First-principles data

At the r2SCAN level, an O atom (bonded to 3 In and 1 Zn; 3.20 Å from the defect) at an O vacancy (charge 0; the missing O was bonded to 3 In and 1 Zn; nearest metals In at 1.7 Å, In at 2.2 Å, Zn at 2.3 Å, In at 2.7 Å and Zn at 3.4 Å) in a-In-Zn-O (cation ratio In:Zn = 2:1) (remark: not checked against measurements; a learned potential made the glass; it may ionize in a larger cell; with the core hole its sign may differ) shows an O 1s binding energy shift in the initial-state approximation, relative to the O mean in the pristine film of -0.51 eV and a ΔE_B(O 1s, initial state) with respect to the same site in the defect-free cell of 0.12 eV. According to r2SCAN, an O atom (bonded to 2 In and 2 Zn; to 2 In and 1 Zn without the defect; 2.68 Å from the defect) at an O vacancy (charge +2; the missing O was bonded to 2 In and 2 Zn; nearest metals Zn at 2.1 Å, In at 2.2 Å, In at 2.4 Å, Zn at 3.1 Å and In at 3.8 Å) in amorphous indium gallium zinc oxide with an atomic ratio of In:Ga:Zn = 3:1:1 (remark: not checked against measurements; a learned potential made the glass; without the cell's charged background, about 0.2 eV higher per unit of positive charge; with the core hole its sign may differ) has an O 1s binding energy shift in the initial-state approximation, relative to the O mean in the pristine film of 0.25 eV and a ΔE_B(O 1s, initial state) with respect to the same site in the defect-free cell of 0.44 eV. At the r2SCAN level, an O atom (neighbours Ga at 1.85 Å (which has 4 O), Zn at 1.90 Å (3 O), In at 2.15 Å (5 O); 2.75 Å from the defect) at an O vacancy holding one H (charge +1; as H on metal; the missing O was bonded to 1 In, 1 Ga and 1 Zn; nearest metals Ga at 1.9 Å, Zn at 1.9 Å, In at 2.2 Å, Ga at 3.5 Å and Ga at 3.5 Å) in amorphous InGaZnO4 quenched at 3 K/ps (remark: not checked against measurements; a learned potential made the glass; without the cell's charged background, about 0.2 eV higher per unit of positive charge; with the core hole its sign may differ) shows an O 1s binding energy shift in the initial-state approximation, relative to the O mean in the pristine film of 0.33 eV and a ΔE_B(O 1s, initial state) with respect to the same site in the defect-free cell of 0.42 eV. At the r2SCAN level, an O atom (bonded to 1 In and 2 Ga; 2.99 Å from the defect) at an O vacancy (charge 0; the missing O was bonded to 3 In and 1 Ga; nearest metals Ga at 1.8 Å, In at 2.0 Å, In at 2.0 Å, In at 2.8 Å and In at 3.6 Å) in a-In-Ga-O (cation ratio In:Ga = 1:2) (remark: not checked against measurements; a learned potential made the glass; with the core hole its sign may differ) shows an O 1s binding energy shift in the initial-state approximation, relative to the O mean in the pristine film of -0.07 eV and a ΔE_B(O 1s, initial state) with respect to the same site in the defect-free cell of -0.17 eV.